At the LAK on r2SCAN geometries level, an O atom (bonded to 1 In, 1 Ga and 2 Zn; 2.90 Å from the defect) at an O vacancy holding one H (charge -1; as H on metal; the missing O was bonded to 1 Ga and 3 Zn; nearest metals Zn at 2.0 Å, Ga at 2.2 Å, Zn at 2.5 Å, Zn at 2.5 Å and Zn at 2.7 Å) in low-density a-InGaZnO$_4$ (ρ = 5.53 g/cm³) (remark: such values missed their lab check; a learned potential made the glass; it may ionize in a larger cell; metals trap two of the electrons, and in HSE06 such forms are almost never as stable as charge +1) shows a C_Q(¹⁷O) of -2.23 MHz.
According to HSE06 on r2SCAN geometries, an O atom (bonded to 1 In and 3 Zn; 3.96 Å from the defect) at interstitial H (charge -1; as a hydroxyl; nearest metals Zn at 2.5 Å, Zn at 2.6 Å, In at 2.7 Å, In at 2.9 Å and Zn at 2.9 Å) in amorphous mixed oxide of indium, gallium and zinc in the atomic proportions 2:1:3 (remark: such values missed their lab check; a learned potential made the glass; it may ionize in a larger cell; metals trap two of the electrons, and in HSE06 such forms are almost never as stable as charge +1) has a C_Q(¹⁷O) of -2.35 MHz.
According to LAK on r2SCAN geometries, an O atom (bonded to 2 In and 2 Zn; 3.28 Å from the defect) at an O vacancy (charge 0; the missing O was bonded to 3 In and 1 Zn; nearest metals In at 1.5 Å, Zn at 1.8 Å, In at 2.3 Å, In at 2.9 Å and Zn at 3.3 Å) in amorphous In-Ga-Zn oxide (In:Ga:Zn = 5:1:6) (remark: such values missed their lab check; a learned potential made the glass) has a C_Q(¹⁷O) of -2.09 MHz.
According to DFT (r2SCAN), an O atom (bonded to 3 In and 1 Zn; 3.67 Å from the defect) at interstitial H (charge +1; as a hydroxyl; nearest metals Zn at 2.3 Å, In at 2.6 Å, In at 2.7 Å, In at 2.8 Å and In at 2.9 Å) in amorphous mixed oxide of indium, gallium and zinc in the atomic proportions 5:1:3 (remark: such values missed their lab check; a learned potential made the glass) has a C_Q(¹⁷O) of 3.89 MHz and a η (EFG) of 0.13.
At the HSE06 on r2SCAN geometries level, an O atom (bonded to 3 In and 1 Zn; 2.64 Å from the defect) at interstitial H (charge -1; as H on metal; nearest metals In at 2.0 Å, In at 2.0 Å, In at 2.3 Å, Zn at 3.0 Å and Zn at 3.0 Å) in amorphous In-Ga-Zn oxide (In:Ga:Zn = 4:2:3) (remark: such values missed their lab check; a learned potential made the glass; usually not the lowest form at this charge; includes a lasting rearrangement of the glass) shows a C_Q(¹⁷O) of -3.26 MHz.
According to HSE06 on r2SCAN geometries, an O atom (bonded to 3 In at 2.14 to 2.27 Å) in In$_2$O$_3$ in the amorphous state (defect-free, quenched sample 2) (remark: such values missed their lab check; a learned potential made the glass; the sign means little, as η is near 1) has a C_Q(¹⁷O) of -4.06 MHz.
At the HSE06 on r2SCAN geometries level, an O atom (bonded to 1 In and 2 Ga; 2.81 Å from the defect) at an O vacancy holding one H (charge -1; as H on metal; the missing O was bonded to 2 In and 1 Ga; nearest metals In at 1.8 Å, In at 2.1 Å, Ga at 2.1 Å, In at 3.7 Å and Ga at 3.7 Å) in amorphous In-Ga oxide (In:Ga = 1:1) (remark: such values missed their lab check; a learned potential made the glass; metals trap two of the electrons, and in HSE06 such forms are almost never as stable as charge +1) shows a C_Q(¹⁷O) of 5.93 MHz.
At the LAK on r2SCAN geometries level, an O atom (bonded to 1 In and 2 Ga at 1.84 to 2.15 Å) in amorphous In-Ga mixed oxide with a molar In-to-Ga ratio of 1:2 (defect-free, quenched sample 1) (remark: such values missed their lab check; a learned potential made the glass) shows a C_Q(¹⁷O) of 4.70 MHz.